crystal & symmetry & case & functional & relative change in the (001) interplanar spacing [%] \\
\hline
BiLaS & P4/nmm & under biaxial strain of -1.6% in the (001) plane & r2SCAN & 0.606 \\
Ba2CaRuSe6 & I4/m & -1.2% biaxial strain in the (001) plane & r2SCAN & 0.590 \\